Task: estimate the DFT (PBEsol) result for the band of the O-H stretch of OH bonded to Hf (the higher in wavenumber of 2 such; one mode per cell) at the reacting site after the step Hf-O-H* + Ti(OMe)4 → Hf-O-Ti(OMe)3* + MeOH (earlier: HfCl4 binds at O-H and loses Cl as HCl, then H2O replaces the grafted group's Cl with OH, releasing HCl (three times)) on α-cristobalite SiO2(101) with 4.9 single silanols per nm² (1.6 nm² cell) (remark: not checked against measurements; the product may have lower forms; rough, from few k-points).
Answer: infrared intensity (per cell, summed over both in-plane directions) 180 km/mol